calcium difluoride (P-62m, no. 189), neutral interstitial H (H_i), supercell size: 27 atoms, chemical potential limit: F-rich | GGA-PBEsol | E_form: 2.94 eV
NiPt2Ta (100) (Pmmn, no. 59), 4.4-Å-thick slab | PET-OMat-S (machine-learned potential) | surface formation energy: 1.94 J m⁻²
BaPtSr (11-20) (P3m1, no. 156), 11.0-Å-thick slab | GGA-PBEsol | density of states within about 0.2 eV of the Fermi energy: 0.459 states/eV per atom
AgAuGaSc, (110) slab, ca. 9 Å thick | HSE | calculated band-gap energy: 0.00 eV
BiLi3O4 (Fmmm, no. 69) | DD-r2SCANH | calculated band-gap energy: 2.95 eV
HgP2 (P63/mmc), (11-20) surface, 4.9 Å film | GGA-PBEsol | nearest-neighbor distance averaged over all atoms: 2.493 angstrom | film thickness (nucleus to nucleus): 3.194 angstrom | min. internuclear distance: 2.177 angstrom
BaPt4Si4 (001) (I4/m, no. 87), 6.9-Å-thick slab | r²SCAN | nearest-neighbor distance averaged over all atoms: 2.473 angstrom | film thickness (nucleus to nucleus): 5.522 angstrom | min. internuclear distance: 2.340 angstrom
CaTe3Y2 (P-3m1, no. 164), neutral Te-site vacancy (V_Te) (next to 6 Y), 24-atom supercell | HISS | density of states within about 0.4 eV of the Fermi energy: 0.422 states/eV per atom